| Crystal | Space group | Method | E_form [eV atom⁻¹] | observed |
|---|---|---|---|---|
| Co3Rh intermetallic | #12 | r²SCAN | 0.0 | - |
| LaY(BO3)2 | R-3 | r²SCAN | -3.3 | - |
| Fe8AuB8 (iron gold boride) | #71 | r²SCAN | -0.2 | - |
| CuPd(HCO3)(NO3)3 | P21 | r2SCAN+U+rVV10 | -0.6 | - |
| BaThAlP3 (barium thorium aluminum phosphide) | #62 | r²SCAN | -1.3 | - |
| Ba2PbTiO6 (barium lead titanium oxide) | #166 | r²SCAN | -2.6 | - |
| PdAu4 intermetallic | #87 | r²SCAN | -0.1 | - |
| Ca2Zr5N8 (calcium zirconium nitride) | #12 | r²SCAN | -1.8 | - |
| Na2Ca2MgCo2Si2 | I4mm | r2SCAN+rVV10 | -0.3 | - |
| PdSiSe | P213 | r2SCAN+rVV10 | -0.4 | - |
| Y3Hf3TiN8 | R-3m | r²SCAN | -1.9 | - |
| Sb2Te3 | #51 | r2SCAN+rVV10 | -0.1 | Sb2Te3 (rhombohedral, R-3m): formation enthalpy -56.5 kJ/mol, or -0.117 eV/atom (298 K) |